YTh3 (Pm-3m), (111) surface, 8.6 Å film / r2SCAN / E_surf 1.0 J/m²
WTe2, Re atom occupying a W lattice site in a sheet, site fraction 1/12 / PBE / work function Φ 3.5 eV
cubic Laves phase CaPt2, Sc atom occupying a Ca lattice site, site fraction 1/8 / PBE / substitution energy 0.2 eV
ordered BeSiAs1.5P0.5 (Pm, #6), neutral Be antisite on the As site (site 1 of 3), 32-atom supercell, referenced to the pure elements / PBEsol / formation energy 3.5 eV
bcc Fe (Im-3m), (001) surface, 14.2 Å film / WC / net spin moment 2.4 Bohr magnetons per atom
ordered AlSe0.5S0.5 (Pmn2_1, #31) / LDA (remark: doubtful: it includes the strain energy of another functional's geometry) / heat of formation -0.7 eV/atom
tetragonal HfO2, neutral missing Hf atom, 24-atom supercell, Hf-rich conditions / PBEsol / formation energy 16.8 eV
CrPI (R3m, #160) / rev-vdW-DF2 / D(E) averaged from about 0.2 eV below to about 0.2 eV above E_F 0.615 states/eV per atom / mean Fermi velocity ⟨v_F⟩ 2.401 10⁵ m/s / spin polarisation of the electronic states near the Fermi level 97.63 % / highest spin moment of any atom 2.237 μ_B
SrMgO4 (P2_1/c, #14) / PBE0@PBE / computed energy band gap 5.6 eV
ScInAl2O6 (R3, #146) / PBE0 / computed largest gap near E_F 6.002 eV / computed HOMO-LUMO energy gap ΔE_HL 6.002 eV
Cu3TaTe3Se (R3m, #160) / PBEsol / heat of formation -0.3 eV/atom
ordered W0.6Mo0.4 (010) surface (Fmmm, #69), slab thickness = 6.7 Å / RPBE / D(E) averaged from about 0.2 eV below to about 0.2 eV above E_F 0.937 states/eV per atom